| compound | case | method | remark | emission width at 0 K (electron capture at charge -2) [eV] |
|---|---|---|---|---|
| monoclinic HfO₂ | Nᵢ, net magnetization 1 μB (q = -2), 0 μB (q = -3) | HSE06 | one charge is never the lowest (negative U); the same atoms are lower as another defect; such values missed their lab check | 0.46 |